Calculated properties

When sodium lithium tantalum sulfide (Na2LiTaS4) [P-42m, No. 111] is calculated with DD-r²SCANH, the theoretical width of the largest electronic gap close to E_F is 6.061 eV and the theoretical electronic gap between occupied and empty levels is 6.061 eV.

When potassium sodium aluminum phosphide (K2NaAlP2) [Ibam, No. 72] is calculated with DD-r²SCANH, the theoretical width of the largest electronic gap close to E_F is 2.994 eV and the theoretical electronic gap between occupied and empty levels is 2.994 eV.